A 2D sheet of beta-ZrNCl (1L) was studied in r2SCAN+rVV10, where its electron affinity equals 4.74 eV.
Within HSE06@PBE, the (11-20) surface of InAlN2 (space group R3m) (6.6 Å film) is found to have an electron affinity of 4.05 eV.